First-principles data

DFT-r2SCAN predicts that YZn3 (space group Cmcm) has a number of electrons in occupied 4d states per Y atom of 2.8, a barycentre of the filled part of the Y 4d band referenced to the Fermi energy of -1.92 eV, a number of electrons in occupied 3d states per Zn atom of 10 and a barycentre of the filled part of the Zn 3d band referenced to the Fermi energy of -7.26 eV.
r²SCAN+rVV10 gives ZnSnAs₂ (space group P4̄m2) a number of electrons in occupied 3d states per Zn atom of 10, a Zn 3d-band center vs. VBM (occupied states) of -7.03 eV, a number of electrons in occupied 5s states per Sn atom of 1.3, a Sn 5s-band center vs. VBM (occupied states) of -8.16 eV, a number of electrons in occupied 5p states per Sn atom of 2.2 and a number of electrons in occupied 4s states per As atom of 1.7.
r²SCAN+rVV10 predicts that BiGeTe₃ (space group C2/m) has a number of electrons in occupied 5s states per Te atom of 1.8, a barycentre of the filled part of the Te 5s band referenced to the Fermi energy of -11.03 eV, a number of electrons in occupied 5p states per Te atom of 4.2 and a barycentre of the filled part of the Te 5p band referenced to the Fermi energy of -2.55 eV.
r²SCAN+rVV10 predicts that C8H11ClN4S (space group P-1) has a number of electrons in occupied 3p states per S atom of 3.8, a S 3p-band center vs. VBM (occupied states) of -2.76 eV, a number of electrons in occupied 3p states per Cl atom of 5.1 and a Cl 3p-band center vs. VBM (occupied states) of -3.88 eV.
DFT-r2SCAN gives Na₂PuSe₂S (space group C2/m) a number of electrons in occupied 6d states per Pu atom of 2.4, a number of electrons in occupied 5f states per Pu atom of 5.1, a Pu 5f-band center vs. VBM (occupied states) of -1.34 eV, a number of electrons in occupied 4p states per Se atom of 4.7, a Se 4p-band center vs. VBM (occupied states) of -1.62 eV and a number of electrons in occupied 3p states per S atom of 4.7.
r²SCAN+rVV10 predicts that Zn4MnTe4Se (space group I-4) has a number of electrons in occupied 3d states per Zn atom of 10, a Zn 3d-band center vs. VBM (occupied states) of -6.82 eV, a number of electrons in occupied 3d states per Mn atom of 5.4, a Mn 3d-band center vs. VBM (occupied states) of -2.96 eV, a number of electrons in occupied 5s states per Te atom of 1.9 and a Te 5s-band center vs. VBM (occupied states) of -11.04 eV.
DFT-r2SCAN gives Sr₈MgAl₂ (space group Immm) a number of electrons in occupied 3p states per Al atom of 3.6 and a barycentre of the filled part of the Al 3p band referenced to the Fermi energy of -0.93 eV.
DFT-r2SCAN predicts that Na₄Bi₂O₅ (space group P1̄) has a number of electrons in occupied 6s states per Bi atom of 1.5, a Bi 6s-band center vs. VBM (occupied states) of -8.51 eV, a number of electrons in occupied 6p states per Bi atom of 1.7, a Bi 6p-band center vs. VBM (occupied states) of -3.15 eV, a number of electrons in occupied 2p states per O atom of 5.1 and an O 2p-band center vs. VBM (occupied states) of -1.91 eV.
DFT-r2SCAN predicts that Y₅Ga₂Sn (space group I4/mcm) has a number of electrons in occupied 4d states per Y atom of 1.9, a barycentre of the filled part of the Y 4d band referenced to the Fermi energy of -1.64 eV, a number of electrons in occupied 4s states per Ga atom of 1.2, a barycentre of the filled part of the Ga 4s band referenced to the Fermi energy of -6.30 eV, a number of electrons in occupied 4p states per Ga atom of 2.5 and a barycentre of the filled part of the Ga 4p band referenced to the Fermi energy of -1.70 eV.
DFT-r2SCAN predicts that Cu₄Au₃Ga₂ (space group C2/m) has a number of electrons in occupied 4p states per Ga atom of 2.7 and a barycentre of the filled part of the Ga 4p band referenced to the Fermi energy of -4.34 eV.
r²SCAN+rVV10 gives Ba3V2S8 (space group R-3m) a number of electrons in occupied 5p states per Ba atom of 6.0, a Ba 5p-band center vs. VBM (occupied states) of -12.33 eV, a number of electrons in occupied 3d states per V atom of 3.7, a V 3d-band center vs. VBM (occupied states) of -2.55 eV, a number of electrons in occupied 3p states per S atom of 4.8 and a S 3p-band center vs. VBM (occupied states) of -2.07 eV.
DFT-r2SCAN gives BaSr3Ga (space group Pm-3m) a number of electrons in occupied 5p states per Ba atom of 6.0, a barycentre of the filled part of the Ba 5p band referenced to the Fermi energy of -15.08 eV, a number of electrons in occupied 4s states per Ga atom of 1.7, a barycentre of the filled part of the Ga 4s band referenced to the Fermi energy of -5.72 eV, a number of electrons in occupied 4p states per Ga atom of 3.6 and a barycentre of the filled part of the Ga 4p band referenced to the Fermi energy of -0.91 eV.
r²SCAN+U gives Sn2VF6 (space group C2/c) a number of electrons in occupied 5s states per Sn atom of 1.7, a Sn 5s-band center vs. VBM (occupied states) of -5.14 eV, a number of electrons in occupied 5p states per Sn atom of 0.9, a Sn 5p-band center vs. VBM (occupied states) of -5.59 eV, a number of electrons in occupied 3d states per V atom of 3.4 and a V 3d-band center vs. VBM (occupied states) of -0.59 eV.
r²SCAN+rVV10 predicts that C28H24Cl2CuN16O8 (space group P-1) has a number of electrons in occupied 2p states per N atom of 3.2, a N 2p-band center vs. VBM (occupied states) of -4.67 eV, a number of electrons in occupied 1s states per H atom of 0.7, a H 1s-band center vs. VBM (occupied states) of -5.80 eV, a number of electrons in occupied 3p states per Cl atom of 1.4 and a Cl 3p-band center vs. VBM (occupied states) of -7.87 eV.
DFT-r2SCAN gives Ge2ON2 (space group Cmc21) a number of electrons in occupied 4s states per Ge atom of 0.7, a Ge 4s-band center vs. VBM (occupied states) of -9.48 eV, a number of electrons in occupied 4p states per Ge atom of 1.1, a Ge 4p-band center vs. VBM (occupied states) of -4.41 eV, a number of electrons in occupied 2p states per O atom of 5.0 and an O 2p-band center vs. VBM (occupied states) of -2.80 eV.
DFT-r2SCAN predicts that BaPtPb₃ (space group I4mm) has a number of electrons in occupied 6p states per Pb atom of 2.7 and a barycentre of the filled part of the Pb 6p band referenced to the Fermi energy of -2.65 eV.
DFT-r2SCAN predicts that PtCrHfO6 (space group P42nm) has a number of electrons in occupied 5d states per Pt atom of 7.5, a Pt 5d-band center vs. VBM (occupied states) of -4.29 eV, a number of electrons in occupied 3d states per Cr atom of 4.0, a Cr 3d-band center vs. VBM (occupied states) of -3.16 eV, a number of electrons in occupied 5d states per Hf atom of 1.6 and a Hf 5d-band center vs. VBM (occupied states) of -4.59 eV.
DFT-r2SCAN predicts that BaPdTlPb (space group Cmc2₁) has a number of electrons in occupied 6p states per Tl atom of 2.1, a barycentre of the filled part of the Tl 6p band referenced to the Fermi energy of -2.30 eV, a number of electrons in occupied 6s states per Pb atom of 1.7, a barycentre of the filled part of the Pb 6s band referenced to the Fermi energy of -8.49 eV, a number of electrons in occupied 6p states per Pb atom of 2.9 and a barycentre of the filled part of the Pb 6p band referenced to the Fermi energy of -2.16 eV.
DFT-r2SCAN gives Nb₁₄MoAl (space group P4/mmm) a number of electrons in occupied 4d states per Nb atom of 4.2, a barycentre of the filled part of the Nb 4d band referenced to the Fermi energy of -1.77 eV, a number of electrons in occupied 4d states per Mo atom of 5.2, a barycentre of the filled part of the Mo 4d band referenced to the Fermi energy of -2.00 eV, a number of electrons in occupied 3p states per Al atom of 2.2 and a barycentre of the filled part of the Al 3p band referenced to the Fermi energy of -2.62 eV.
r²SCAN+rVV10 predicts that RbIn₃Br₆ (space group P2₁/c) has a number of electrons in occupied 4p states per Rb atom of 6.0, a Rb 4p-band center vs. VBM (occupied states) of -10.33 eV, a number of electrons in occupied 5s states per In atom of 1.6, an In 5s-band center vs. VBM (occupied states) of -2.95 eV, a number of electrons in occupied 5p states per In atom of 1.1 and a number of electrons in occupied 4p states per Br atom of 5.4.
DFT-r2SCAN predicts that EuNi₂Ga₃ (space group Cmcm) has a number of electrons in occupied 5d states per Eu atom of 1.8, a barycentre of the filled part of the Eu 5d band referenced to the Fermi energy of -2.91 eV, a number of electrons in occupied 4f states per Eu atom of 6.8, a barycentre of the filled part of the Eu 4f band referenced to the Fermi energy of -0.40 eV, a number of electrons in occupied 3d states per Ni atom of 8.9 and a barycentre of the filled part of the Ni 3d band referenced to the Fermi energy of -2.07 eV.
DFT-r2SCAN gives TiNb₃Mn₈ (space group Cm) a number of electrons in occupied 3d states per Ti atom of 2.9, a barycentre of the filled part of the Ti 3d band referenced to the Fermi energy of -1.58 eV, a number of electrons in occupied 4d states per Nb atom of 4.4, a barycentre of the filled part of the Nb 4d band referenced to the Fermi energy of -2.02 eV, a number of electrons in occupied 3d states per Mn atom of 5.7 and a barycentre of the filled part of the Mn 3d band referenced to the Fermi energy of -2.80 eV.
DFT-r2SCAN gives Hf₃VGa₂N₂ (space group P3m1) a number of electrons in occupied 5d states per Hf atom of 2.8, a barycentre of the filled part of the Hf 5d band referenced to the Fermi energy of -3.23 eV, a number of electrons in occupied 3d states per V atom of 3.7, a barycentre of the filled part of the V 3d band referenced to the Fermi energy of -2.18 eV, a number of electrons in occupied 4s states per Ga atom of 1.2 and a barycentre of the filled part of the Ga 4s band referenced to the Fermi energy of -6.45 eV.
DFT-r2SCAN gives La₂Ru₂Cu (space group C2/c) a number of electrons in occupied 5d states per La atom of 2.2, a barycentre of the filled part of the La 5d band referenced to the Fermi energy of -2.24 eV, a number of electrons in occupied 4f states per La atom of 0.2, a barycentre of the filled part of the La 4f band referenced to the Fermi energy of -1.55 eV, a number of electrons in occupied 4d states per Ru atom of 7.4 and a barycentre of the filled part of the Ru 4d band referenced to the Fermi energy of -1.94 eV.